Computed values

Li2NiCrO4 (Imma) | a test of r²SCAN's magnetic order (no splitting calculated) | average altermagnetic spin splitting (HSE06) 0.000 eV
AsCs2InTe (Ima2) | r2SCAN | average volume per atom 44.1 A^3/atom
Cs18Cu5O6Te6 (P1) | r2SCAN | formation energy per atom -1.13 eV atom⁻¹
FO3V2 (Pca21) | r²SCAN+U+rVV10 | average volume per atom 10.8 A^3/atom